Task: estimate the r²SCAN result for Sr2RhCu3Ge4 (P-4m2).
Answer: average volume of strontium atoms by Bader partitioning 17.8 Å^3, average volume of rhodium atoms by Bader partitioning 20.8 Å^3, average volume of copper atoms by Bader partitioning 15.9 Å^3 and average volume of germanium atoms by Bader partitioning 20.4 Å^3

Task: estimate the r²SCAN result for WTeO6 (R-3).
Answer: hole eff. mass (ab plane) 4.1 mₑ and hole effective mass along the c axis 2.4 mₑ

Q: What does HSE06 give for NaZn2GaS4 (I-42m)?
A: The theoretical energy gap is 3.34 eV.

Q: What does r²SCAN give for Mg4Ag2Ga3 (C2/m)?
A: The ρλ along the worst axis is 15.1 ×10⁻¹⁶ Ω m².